Calculated properties

* SnRh₂Y (P4/mmm): HSE06 hybrid DFT density of states within about 0.4 eV of the Fermi energy 0.479 states/eV per atom
* WTi (I4/mmm), tantalum-on-titanium substitution (TaTi) (14-fold site), on 1 of 16 sublattice sites: WC density of states within about 0.4 eV of the Fermi energy 1.315 states/eV per atom
* alpha-SnO (P4/nmm): vdW-DF-cx density of states within about 0.4 eV of the Fermi energy 0.053 states/eV per atom
* Ti (P6/mmm), Si substituting for Ti (11-fold site), 1 in 36: WC density of states within about 0.4 eV of the Fermi energy 1.195 states/eV per atom
* Ga₂AgAu₄La (R-3m), neutral lanthanum self-interstitial (Laᵢ), supercell of 32 atoms: HSE06 hybrid DFT density of states within about 0.4 eV of the Fermi energy 0.341 states/eV per atom
* ZnRh₂B (P2₁/m): r2SCAN meta-GGA density of states within about 0.4 eV of the Fermi energy 0.347 states/eV per atom
* Sc3SiSe2 (C2/c): DFT (PBEsol) density of states within about 0.4 eV of the Fermi energy 0.334 states/eV per atom, Voigt–Reuss–Hill shear modulus 56.17 GPa, Hill-averaged Young's modulus 138.5 GPa, ν_VRH 0.233, longitudinal sound velocity v_l (polycrystalline) 5.988 km s⁻¹, transverse wave speed c_T in a polycrystalline solid 3.531 km s⁻¹
* Sn₂Si₅C₆Ge (Cm), gallium-on-silicon substitution (GaSi) (site 2 of 5), 10% Ga-doped: optB88-vdW density of states within about 0.4 eV of the Fermi energy 0.041 states/eV per atom